DFT results

Within r²SCAN+rVV10, a top Hf atom (originally bonded to 6 F) carrying 2 OCH3 (the surface has 2 F fewer) on (-111)-oriented HfF4 surface (1.78 nm² cell) (remark: a state may be metastable) is found to have an atomic charge of Hf from Bader analysis of 2.79 e, a combined Bader charge of the ligands of -1.19 e, a distance the Hf atom is displaced outwards of 0.00 angstrom, a bond length from the Hf atom to its nearest bonded surface atom of 2.11 angstrom and a number of surface atoms still bonded to the Hf atom of 3.